First-principles data

a-In2O3, In atom (bonded to 6 O; 3.56 Å from the defect) at an O vacancy (charge +2; the missing O was bonded to 3 In; nearest metals In at 2.1 Å, In at 2.1 Å, In at 2.3 Å, In at 3.5 Å and In at 3.6 Å)
functional: HSE06 on r2SCAN geometries
remark: such values missed their lab check, which had only other elements; a learned potential made the glass; includes a lasting rearrangement of the glass
indium-115 quadrupolar coupling C_Q: -148 MHz

dissociation of SiH2I* into SiHI* and H* on Si-terminated hexagonal MoSi2(10-11)
functional: rev-vdW-DF2
remark: not checked against measurements; the surface itself rearranges
energy change of the surface reaction, each species adsorbed on its own: -0.55 eV

a shorted capacitor of polar (Pca21) ZrO2 (001) between Pt(111) electrodes, 8 cation planes thick, fcc Pt strained to fit the film, abrupt single-domain model, polarization counted from cubic fluorite
functional: TASK on r2SCAN+rVV10 geometries
remark: not checked against measurements; the electrode is strained by up to 5.3%; an electrode reconstructed
out-of-plane electric field E_film (negative if opposed to the polarization P): 0.6 MV/cm

m-HfO2, vacancy on the Hf sublattice (V_{Hf}), charge -1, spin 1/2, about C1 symmetry, nucleus: Hf with 7 O at 2.02 to 2.26 Å, 3.1 Å from the atom with the most spin
functional: DD-PBE0 on HSE06 geometries
remark: the state is in doubt; the isotropic part lacks core polarization
¹⁷⁷Hf Fermi contact hyperfine interaction: -5.12 MHz
b(¹⁷⁷Hf) in A∥ = a + 2b: 0.54 MHz